Calculated properties

* Mn4FeRu3Ni4Ga4 [P-43m]: GGA-PBEsol energy of mixing from MnRuNiGa and MnFeNiGa in the F-43m structure -1.749 meV/atom, shear modulus (Hill average) 87.81 GPa, Young's modulus (Hill average) 231.2 GPa, highest zone-centre vibration of the computed cell 285.5 cm⁻¹, Poisson's ratio (Hill average) 0.316, longitudinal speed of sound in a polycrystal 5.931 km/s
* Mn4Fe3RuNi4Ga4 [P-43m]: GGA-PBEsol energy of mixing from MnRuNiGa and MnFeNiGa in the F-43m structure -0.850 meV/atom, shear modulus (Hill average) 90.91 GPa, Young's modulus (Hill average) 238.3 GPa, highest zone-centre vibration of the computed cell 302.2 cm⁻¹, Poisson's ratio (Hill average) 0.311, longitudinal speed of sound in a polycrystal 6.090 km/s